formula & symmetry & functional & remark & heat of formation [eV/atom] \\
\hline
In7Te10 & R32 & TM & doubtful: it includes the strain energy of another functional's geometry & -0.29 \\
Nb$_5$Ni & Cmmm & HSE06 hybrid DFT & doubtful: it includes the strain energy of another functional's geometry & 0.02 \\
IrCo$_4$Pt & P$\bar{3}$m1 & r2SCAN meta-GGA & - & 0.02 \\
TaNb$_2$Ge$_2$ & P4/mbm & BEEF-vdW & doubtful: it includes the strain energy of another functional's geometry & -0.37 \\
Na$_5$HCl$_4$ & I4/mmm & SevenNet-l3i5 (machine-learned potential) & - & -1.48 \\
Y$_3$Cu$_4$Zn$_2$ & C2/m & r2SCAN meta-GGA & - & -0.30 \\
Ba$_2$Mg$_6$Sn$_3$ & P$\bar{6}$2m & DFT (PBEsol) & - & -0.39 \\
Ru$_2$NiCuAl$_4$ & I4mm & DFT (PBEsol) & - & -0.58 \\